Simulation summary

With HISS+SOC, we obtain for Cu3TaS2Te2 (space group Cmm2) (+1.5% uniaxial strain along [010]) a calculated band gap Eg of 2.04 eV.

With HSEsol+SOC, we obtain for AgSn3 (space group P4/mmm, tetragonal) a calculated band gap Eg of 0.00 eV.

With hybrid DFT (HSE06), we obtain for ordered CdS0.4Te0.6 (space group I-4m2, tetragonal) a calculated band gap Eg of 1.42 eV.

Calculations on ScInN2 (space group P4/nmm) (-0.75% biaxial strain in the (001) plane) with TPSSh yield a calculated band gap Eg of 1.18 eV.

With HISS+SOC, we obtain for ordered Ba0.5Ca0.5Mg (space group C2/m, monoclinic) a calculated band gap Eg of 0.00 eV.

With hybrid DFT (HSE06), we obtain for MgMnC2O6 (space group R-3, rhombohedral) (-1.5% biaxial strain in the (10-10) plane) a calculated band gap Eg of 5.44 eV.

With DFT (r2SCAN), we obtain for ordered SrS0.5Se0.5 (space group R-3m, rhombohedral) a calculated band gap Eg of 2.70 eV.

With DFT (LDA), we obtain for ordered Sn0.375Si0.125Ge0.5 (space group Cm, monoclinic) (at 1 GPa) a calculated band gap Eg of 0.00 eV.

Calculations on Ti5Ge (space group Cmmm) (on the lattice of Ti5Sn) with r2SCAN+SOC yield a calculated band gap Eg of 0.00 eV.

Calculations on Cd6S5Se (space group R3m, rhombohedral) with hybrid DFT (HSE06) yield a calculated band gap Eg of 1.72 eV.

With hybrid DFT (HSE06), we obtain for HInO2 (space group R3m, rhombohedral) a calculated band gap Eg of 3.86 eV. Measurements on HInO2 (phase not stated) find a band gap of 3.7 eV.

Calculations on anti-Ruddlesden–Popper Ca4Bi2O with HSE12 yield a calculated band gap Eg of 1.72 eV.